formula; space group; case; functional; remark; surface formation energy [J/m2]
B2Co2Mg; I4/mmm, tetragonal; (1 0 0) slab, slab thickness = 5.1 Å; DFT-r2SCAN; -; 2.75
Ga2HfZn2; Cmcm, orthorhombic; (0 0 1) slab, slab thickness = 7.7 Å; DFT-HSE06; doubtful: it includes the strain energy of another functional's geometry; 1.60
MgZr3; Pmmn, orthorhombic; (1 0 0) slab, slab thickness = 10.3 Å; EAM (force field); -; 1.33
SSeTeZn3; Imm2, orthorhombic; (1 0 0) slab, slab thickness = 8.1 Å; DFT-r2SCAN; -; 0.36
Hf3Ir2Mn; P4/mmm, tetragonal; (1 1 0) slab, slab thickness = 9.2 Å; HSE03; doubtful: it includes the strain energy of another functional's geometry; 1.40
Cl4Cs2I2Te; I4/mmm, tetragonal; (1 0 1) slab, slab thickness = 6.3 Å; optPBE-vdW; doubtful: it includes the strain energy of another functional's geometry; 0.15
K3Sb2; C2/c, monoclinic; (1 1 0) slab, slab thickness = 12.9 Å; vdW-DF3-opt2; doubtful: it includes the strain energy of another functional's geometry; 0.28
Ba2INaO6; Fm-3m, cubic; (1 1 0) slab, slab thickness = 11.7 Å; vdW-DF3-opt1; doubtful: it includes the strain energy of another functional's geometry; 0.95